Calculated properties

W (Im-3m)
functional: hybrid DFT (HSE06)
density of states within about 0.4 eV of the Fermi level: 0.330 states/eV per atom
shear modulus (Hill average): 173.7 GPa
Young's modulus (Hill average): 443.8 GPa
elastic constant C11: 584.8 GPa
elastic constant C12: 205.5 GPa
elastic constant C44: 163.9 GPa
experiment: shear modulus = 160.6 GPa (bcc), Young's modulus = 415 GPa (bcc), C11 = 515 GPa (bcc, 298 K), C12 = 198 GPa (bcc), C44 = 152.7 GPa (single crystal, 293 K, ultrasonic)

(110)-oriented monoclinic AuSbTe surface (#15), 4.2 Å film
functional: DFT (r2SCAN)
ionization energy: 4.75 eV